{"formula": "clean AlN(101̄0) slab", "case": "surface Al atom (bonded to 3 N, and to Cl of the adsorbate; 0.1 Å above the adsorbate-free surface's top heavy atom) beside reacted BCl3 (split into BCl2 (on Al and N) and Cl (on Al)), coverage = 1.08/nm2", "xc": "r2SCAN on r2SCAN+rVV10 geometries", "remark": "other products may be lower", "ground-state q_Bader(Al) [e]": 2.40, "final-state Bader charge of Al, including the core-hole charge [e]": 2.66}
{"formula": "an O vacancy in amorphous In-Ga oxide (In:Ga = 1:5)", "case": "180-atom sample no. 5", "xc": "DD-PBE0 + transition-state theory with r2SCAN prefactors", "remark": "a learned potential made the glass; not checked against measurements", "Ea(D) of the defect (q = +2, 100–400 °C) [eV]": 1.55, "lg(D0 / cm² s⁻¹), charge state +2, Arrhenius fit over 100–400 °C": -0.9}
{"formula": "gas-phase dissociation SiH2(NHtBu) → SiH(NHtBu) + H", "xc": "r2SCAN-D4//ωB97X-D3(BJ)", "remark": "not checked against measurements", "bond dissociation energy at 0 K [eV]": 2.35}
{"formula": "wurtzite ZnO", "case": "complex formed by Li substituting for Zn and Cu substituting for Zn, ground-state structure at each charge state q", "xc": "r²SCAN", "remark": "not checked against measurements", "relaxation volume ΔV_rel of the -1 charge state, Fermi energy at the valence band edge [Å3]": -4.6, "ΔV_rel (q = -1, EF = EC) [Å3]": -6.2, "∂E^f/∂ε_biax, (001) plane, tensile ε > 0, q = -1, EF = VBM [meV/%]": 57, "rate of change of the formation energy with uniaxial-stress tensile strain along [100], q = -1, Fermi energy at the valence band edge, lowest value over orientations [meV/%]": 5, "strain coefficient of the formation energy (tension positive) for uniaxial loading along [100] with free lateral relaxation, most positive over orientations, charge -1, Fermi level at EV [meV/%]": 20}
{"formula": "the gas-phase ligand exchange MoH2Cp2 + SiH2Cl2 → MoHCp2Cl + SiH3Cl", "xc": "transition-state theory with Eckart tunneling on ωB97M-V//ωB97X-D3(BJ)", "remark": "not checked against measurements", "log₁₀ of the second-order rate constant (cm³ molecule⁻¹ s⁻¹) in the infinite-pressure limit at 100 °C": -33.0, "log₁₀ of the second-order rate constant (cm³ molecule⁻¹ s⁻¹) in the infinite-pressure limit at 200 °C": -29.1, "log₁₀ of the second-order rate constant (cm³ molecule⁻¹ s⁻¹) in the infinite-pressure limit at 300 °C": -26.5, "log₁₀ of the second-order rate constant (cm³ molecule⁻¹ s⁻¹) in the infinite-pressure limit at 400 °C": -24.7}
{"formula": "dissociation of MoOClI into MoOI and Cl in the gas phase", "xc": "ωB97M-V//ωB97X-D3(BJ)", "remark": "not checked against measurements", "bond dissociation energy at 0 K [eV]": 4.44}
{"formula": "OH/NH-covered β-Si₃N₄(0001), with 6.0 OH nm⁻² and 6.0 NH nm⁻²", "case": "reaction BuSH → SBu* + H* (by S-H scission, opening one of the surface's Si-N bonds; BuSH = butanethiol), cell footprint 1.50 nm²", "xc": "optB88-vdW//r2SCAN+rVV10", "remark": "r2SCAN+rVV10 missed its lab check on barriers; a higher saddle may lie on the way; a lower path may exist; the slab has a lower form", "ETS − EIS, with the adsorbed state as initial state (IS) [eV]": 2.41, "apparent activation energy relative to the separated reactants [eV]": 1.70}
{"formula": "alpha-Al₂O₃", "sg": "R3̄c", "case": "In substituting for Al, charge -1, spin 1/2, about C3 symmetry, nucleus: O with 4 Al at 1.85 to 1.99 Å, 3.15 Å from the atom with the most spin, mean of 3 alike", "xc": "DD-PBE0 on HSE06 geometries", "remark": "this charge is never the stable one", "a_iso(¹⁷O) [MHz]": -7.63, "anisotropic ¹⁷O hyperfine coupling constant b (A∥ = a + 2b) [MHz]": -0.54, "eQV_zz/h at the ¹⁷O nucleus [MHz]": 2.33, "Voronoi spin population of the atom [electrons]": 0.006}
{"formula": "transition state in the aqueous cleavage of the Ti-O bond of Ti(OH)2F-OTi(OH)3 (a cluster model of TiO2) by water", "case": "3 further explicit waters, in pure water, hydrolysis; at this point: Ti-O breaks", "xc": "B3LYP-D4/C-PCM", "distance between the central Ti and the leaving O [Å]": 2.830, "absolute value of the imaginary frequency [cm-1]": 97}
{"formula": "reaction NbCl₅(OH₂)(g) + e⁻ → NbCl₄(OH₂)⁻(g) + Cl(g)", "xc": "r2SCAN-D4//ωB97X-D3(BJ)", "remark": "not checked against measurements", "thermodynamic threshold energy at 0 K [eV]": 0.86}
{"formula": "rutile SnO2", "sg": "P42/mnm", "case": "interstitial O, charge +1, spin 1/2, about C1 symmetry, nucleus: Sn with 6 O at 1.96 to 2.11 Å, 2.11 Å from the atom with the most spin", "xc": "DD-PBE0 on HSE06 geometries", "Voronoi spin population of the atom [electrons]": 0.000}
{"formula": "amorphous InGaZnO4 (cooled at 270 K/ps)", "case": "Zn atom (bonded to 4 O at 1.92 to 2.15 Å), defect-free, quenched sample 5", "xc": "HSE06 on r2SCAN geometries", "remark": "such values missed their lab check; a learned potential made the glass", "QCC C_Q for Zn-67 [MHz]": 14.2}
{"formula": "Pt/1T-HfS₂ monolayer with one upper-face S monovacancy (one Pt atom, no substrate)", "case": "landing site for approach from below", "xc": "r2SCAN+rVV10", "remark": "this method missed its lab check", "z (mid-plane of the sheet = 0) [Å]": -1.16}
{"formula": "tetragonal Mo₅Si₃", "sg": "I4/mcm", "case": "antisite Si on the Mo sublattice, the 16k Mo site", "xc": "r²SCAN", "relaxation volume V_rel calculated with a supercell of 192 lattice sites [Å3]": 0.0, "distance from the point-defect atom to the closest silicon atom [Å]": 2.41, "off-center displacement of the Si defect atom [Å]": 0.41, "Bader net charge of the silicon atom forming the defect [e]": -0.10}
{"formula": "O vacancy near the amorphous SiO₂/amorphous InGaZnO₄ interface (model 2)", "case": "at a depth of 3.0 Å in amorphous SiO₂ from interface 2, 2-fold coordinated by Si", "xc": "HSE06", "remark": "one site in one model; a metastable level; a nearby site is lower; a lower state of another sort isn't counted; this method missed its lab check", "Et − Ev (+1/0), a-InGaZnO₄ [eV]": 1.90, "thermodynamic transition level (+1/0), energy below the conduction band minimum of amorphous InGaZnO₄ [eV]": 0.72, "Et − Ev (+1/0), a-SiO₂ [eV]": 2.80, "thermodynamic transition level (+1/0), energy below the conduction band minimum of amorphous SiO₂ [eV]": 4.68}
{"formula": "dissociation of adsorbed CH₃CH₂CH₃ into adsorbed CH₃CH₂CH₂ and H on the Al/Ir-terminated IrAl(110) surface", "xc": "RPBE//rev-vdW-DF2", "Ea,app (from the gas-phase reactant) [eV]": 1.00}